r2SCAN gives Rb2NaRhI4Br2 (#12) (under 4 GPa) an average volume per atom of 30.8 Å³/atom.